Simulation summary

SCAN+rVV10 run on ordered Ag₂Zn₀.₅Cd₀.₅GeSe₃Te (Pm) finished: density of states within about 0.4 eV of the Fermi level = 0.270 states/eV per atom
EAM (force field) run on Ag₂Cu₃ (1 0 1) surface (P4/mmm), 8.3 Å slab finished: surface energy = 1.22 J/m²
r²SCAN+D3(BJ)-ATM run on TiRu₃O₈ (P2/m), neutral vacancy on the oxygen sublattice (site 2 of 4), 48-atom supercell, elemental reference states finished: formation energy = 3.23 eV
r2SCAN run on ordered Ta₀.₅Nb₀.₅W₃ (Imm2) finished: lattice constant a = 3.194 Å, lattice constant b = 4.518 Å, lattice constant c = 18.09 Å, density = 17.51 g/cm³, mean distance to the nearest neighbour = 2.750 Å, shortest distance between two atoms = 2.737 Å
r2SCAN run on Sr2LaSc3Sn2O12 (R3) finished: hole mass (harmonic mean over directions) = 1.950 m_e, energy of mixing from SrLa2SnO6 and SrSc2SnO6 in the R3 structure = -28.51 meV/atom
HSE06 run on ordered Cs₁.₅Rb₀.₅S (P4̄m2), selenium incorporated on the sulfur sublattice, 1 in every 16 substituted finished: lattice constant a = 5.726 Å, lattice constant c = 8.098 Å, mean distance from the doped site to its 8 nearest neighbours = 3.576 Å, change in volume per atom = 0.698 %
vdW-DF3-opt1 run on RuNi2Cu2 (R-3m), (0001) surface, 10.2 Å film finished: density of states within about 0.2 eV of the Fermi level = 0.840 states/eV per atom
r²SCAN+D3(BJ) run on Sn5S2Se8 (C2/m), sheet, 2 layers finished: ionization potential = 6.35 eV